Sn3P4 (11-20) [R-3m, no. 166], t_film = 8.2 Å / AM05 (remark: doubtful) / DOS near E_F (about ±0.2 eV) 0.233 states/eV per atom
Ba2P (110) [Fd-3m, no. 227], t_film = 11.6 Å / DFT-HSE06 / calculated band gap E_g 0.00 eV
stibnite antimony trisulfide / mBJ / calculated widest gap in the density of states around E_F 1.727 eV / calculated ε(lowest unoccupied) − ε(highest occupied) 1.727 eV; vs experimental value: band gap 1.63 eV (300 K, direct)
K3Ag3Sb2 [R-3m], As substituting for Sb, 1 in 8 / DFT-HSE06 / length of lattice vector a 6.218 angstrom / unit cell dimension c 22.71 angstrom / mean dopant-site bond length (CN = 3) 2.567 angstrom / per-atom volume change ΔV/V_0 -1.240 %